PBEsol predicts that the tantalum niobium gallium boride TaNb₂GaB₄ [P6̄m2] has an ωln of 30.7 meV, a λL (clean limit) of 41 nm, a clean-limit coherence length of 1328 nm and an electron–phonon coupling constant times mean square phonon energy of 917 meV².
PBEsol gives the Y-Rh-Bi compound YRhBi [F4̄3m] an ωln of 12.1 meV, a λL (clean limit) of 58 nm, a clean-limit coherence length of 302 nm, a spread of SC gap Δ(k) over the FS of 14 % and an electron–phonon coupling constant times mean square phonon energy of 98 meV².
PBEsol gives the Li-Ca-Ce-Ir compound LiCaCeIr₃ [R3m] an ωln of 7.6 meV, a λL (clean limit) of 100 nm, a clean-limit coherence length of 126 nm, a spread of SC gap Δ(k) over the FS of 65 % and an electron–phonon coupling constant times mean square phonon energy of 79 meV².
PBEsol predicts that the Hf-Zr-Re-Bi compound Hf₃Zr₃ReBi₂ [P6̄2m] has an ωln of 6.0 meV, a λL (clean limit) of 138 nm, a clean-limit coherence length of 7 nm, a spread of SC gap Δ(k) over the FS of 30 % and an electron–phonon coupling constant times mean square phonon energy of 170 meV².
PBEsol gives the Lu-Zr-Rh compound LuZrRh₂ [Fm3̄m] an ωln of 11.8 meV, a λL (clean limit) of 44 nm, a clean-limit coherence length of 182 nm, a spread of SC gap Δ(k) over the FS of 81 % and an electron–phonon coupling constant times mean square phonon energy of 121 meV².
PBEsol predicts that the Li-Ti-Zn compound Li₂TiZn₃ [P4/mmm] has an ωln of 16.0 meV, a λL (clean limit) of 44 nm, a clean-limit coherence length of 1102 nm and an electron–phonon coupling constant times mean square phonon energy of 207 meV².
PBEsol gives PdSe2 [Pnnm] an ωln of 10.8 meV, a λL (clean limit) of 64 nm, a clean-limit coherence length of 68 nm, a spread of SC gap Δ(k) over the FS of 32 % and an electron–phonon coupling constant times mean square phonon energy of 163 meV².
PBEsol predicts that NbBS [P3̄m1] has an ωln of 29.2 meV, a λL (clean limit) of 85 nm, a clean-limit coherence length of 1009 nm and an electron–phonon coupling constant times mean square phonon energy of 583 meV².
r2SCAN predicts that the calcium rhodium hydride CaRhH₃ [Pm3̄m] has an ωln of 74.1 meV and an electron–phonon coupling constant times mean square phonon energy in r2SCAN of 1984 meV².
PBEsol gives the Li-Ag-Al compound LiAgAl₂ [P4/mmm] an ωln of 19.1 meV, a λL (clean limit) of 29 nm, a clean-limit coherence length of 6300 nm and an electron–phonon coupling constant times mean square phonon energy of 247 meV².
PBEsol gives the Lu-Ru compound LuRu [Pm3̄m] an ωln of 13.7 meV, a λL (clean limit) of 32 nm, a clean-limit coherence length of 2155 nm and an electron–phonon coupling constant times mean square phonon energy of 88 meV².
PBEsol gives YCo2B2 [I4/mmm] an ωln of 31.3 meV and an electron–phonon coupling constant times mean square phonon energy of 370 meV².
PBEsol gives the indium telluride InTe [Fm3̄m] an ωln of 8.4 meV, a λL (clean limit) of 37 nm, a clean-limit coherence length of 561 nm, a spread of SC gap Δ(k) over the FS of 29 % and an electron–phonon coupling constant times mean square phonon energy of 61 meV².
PBEsol gives the Ca-Zn-Al compound CaZnAl₃ [I4mm] an ωln of 20.9 meV and an electron–phonon coupling constant times mean square phonon energy of 142 meV².
PBEsol gives the zirconium rhodium hydride Zr₂RhH₂ [I4/mmm] an ωln of 13.7 meV, a λL (clean limit) of 59 nm, a clean-limit coherence length of 81 nm, a spread of SC gap Δ(k) over the FS of 53 % and an electron–phonon coupling constant times mean square phonon energy of 540 meV².
PBEsol predicts that Li2BC [R3m] has an ωln of 50.4 meV and an electron–phonon coupling constant times mean square phonon energy of 1236 meV².